Calculations on I41/amd WB(001) on Pmn21 Ag3PS4(010) with r2SCAN+rVV10 (remark: this method failed a lab check: work of separation) yield a separation work of 1.35 J m⁻². Calculations on MgBr2 on MoSTe with HSE06 with r2SCAN's spin-orbit shift yield a calculated band gap of the bottom layer of 1.49 eV and a calculated band gap of the top layer of 5.90 eV. With r2SCAN+rVV10 with HSE06 band edges, we obtain for I41/amd Mo2N(101) on Pnma LaScO3(111) (remark: this method failed a lab check: a barrier's change between two metals on one substrate) an n-type barrier height of 2.16 eV and a p-type barrier height of 3.68 eV. With r2SCAN+rVV10, we obtain for cubic ScPd₃(110)/cubic LaSn₃(110) a separation work of 2.96 J m⁻², a minimum distance across the interface d_min of 2.65 angstrom and a work function of the film minus that of the substrate of 0.370 eV. Calculations on C₂HfTi (R3̄m, rhombohedral) with r²SCAN yield an E_form of -0.99 eV per atom. Calculations on cubic Na₂S(111)/loellingite FeAs₂(010) with r2SCAN+rVV10 yield a separation work of 0.302 J m⁻², a minimum distance across the interface d_min of 2.85 angstrom and an interface dipole potential step ΔV of -1.28 eV. With HSE06 with spin-orbit coupling where it matters, at 300 K, we obtain for chalcopyrite As₂MgSi a hole density-of-states effective mass (HSE06) of 0.35 mₑ. Calculations on cubic AlP(110)/cubic Cu₃NbS₄(110) with r2SCAN+rVV10 yield a separation work of 0.834 J m⁻², a minimum distance across the interface d_min of 2.22 angstrom and an interface dipole potential step ΔV of -1.09 eV. With r2SCAN+rVV10, we obtain for cubic RuAl(111)/hexagonal Na₃As(0001) (remark: this method failed a lab check: work of separation) a separation work of 1.73 J m⁻². Calculations on cubic NiMnSb(100)/rock-salt MgO(100) with r2SCAN+rVV10 yield a minimum distance across the interface d_min of 1.96 angstrom and an interface dipole potential step ΔV of 1.22 eV. With r2SCAN+rVV10, we obtain for bcc Nb(100)/cubic BaSe(100) a minimum distance across the interface d_min of 2.80 angstrom and an interface dipole potential step ΔV of 1.29 eV. With r2SCAN+rVV10 with HSE06 band edges, we obtain for enargite-type Cu₃PSe₄(010) covered by hexagonal Mg(101̄0), fit 2 (remark: this method failed a lab check: a barrier's change between two metals on one substrate) an n-type barrier height of 0.606 eV and a p-type barrier height of 0.465 eV. Calculations on fcc Au(111)/hexagonal CuAlO₂(101̄0), fit 3 with r2SCAN+rVV10 yield a minimum distance across the interface d_min of 2.56 angstrom and an interface dipole potential step ΔV of 0.858 eV. Calculations on β-Al0.25Ga1.75O3/β-In0.25Ga1.75O3 on β-In0.25Ga1.75O3(010) with a dielectric-dependent hybrid + spin-orbit coupling yield a conduction band offset of the second layer with respect to the first layer of -0.403 eV, a calculated band gap of the first layer of 5.05 eV and a calculated band gap of the second layer of 4.75 eV. Calculations on Cd0.0625Zn0.9375O/Mg0.125Zn0.875O on Mg0.25Zn0.75O(0001) with HSE06 + spin-orbit coupling (remark: this method failed a lab check: barrier for holes) yield a valence band offset of the first layer with respect to the second layer of 0.139 eV. Calculations on P-4m2 InGaSb2(001) [zincblende (100)] on Fm-3m MgO(100) with r2SCAN+rVV10 with HSE06 band edges yield a valence band offset of the film with respect to the substrate of 3.06 eV and a conduction band offset of the film with respect to the substrate of -3.52 eV. With r2SCAN+rVV10, we obtain for cubic ScPtSb(110)/cubic InAs(110), fit 2 a separation work of 1.31 J m⁻², a minimum distance across the interface d_min of 2.57 angstrom and an interface dipole potential step ΔV of -0.0600 eV. With r2SCAN+rVV10, we obtain for P-62m Pd2Ge(10-10) on I4/mcm Co2B(110) a separation work of 3.76 J m⁻², a minimum distance across the interface d_min of 2.38 angstrom and a work function of the film minus that of the substrate of -0.137 eV. With r2SCAN+rVV10, we obtain for β-BaB₂O₄(112̄0)/monoclinic Ga₂O₃(100) a separation work of 0.710 J m⁻², a minimum distance across the interface d_min of 1.90 angstrom and an interface dipole potential step ΔV of -1.31 eV. With r2SCAN+rVV10, we obtain for cubic TiN(100)/hexagonal LiO(101̄0) (remark: this method failed a lab check: work of separation) a separation work of 3.92 J m⁻². Calculations on cubic ZrC(100)/orthorhombic BaAu₂P₄(001) with r2SCAN+rVV10 yield a minimum distance across the interface d_min of 1.80 angstrom. With r2SCAN+rVV10 with HSE06 band edges, we obtain for the orthorhombic SrZnO₂(001)/loellingite FeAs₂(010) interface a valence band offset of the film with respect to the substrate of -1.97 eV and a conduction band offset of the film with respect to the substrate of 0.562 eV. With r²SCAN, we obtain for Fe₃Sc₂Si (P6₃/mmc, hexagonal) a shear modulus G of 90 GPa and an E of 217 GPa. With r2SCAN+rVV10 with HSE06 band edges, we obtain for Co(0001) on In2O3(110) (bixbyite structure) an n-type barrier height of -0.260 eV.